Computed values

Q: What does r2SCAN+rVV10 give for a free-standing (100) slab of nonpolar orthorhombic (Pbcn) Hf0.5Zr0.5O2 with 6 cation layers (Miller indices referred to a 4.9 × 5.7 × 5.2 Å cell, alternating Hf and Zr planes, 1 H2O adsorbed per 30 Å² cell on each surface) (remark: not checked against measurements)?
A: The E_rel w.r.t. monoclinic P21/c bulk and H2O(g) at 0 K is 458.2 meV per cation and the parent bulk phase energy with the monoclinic (P21/c) bulk set to zero is 131.9 meV per cation.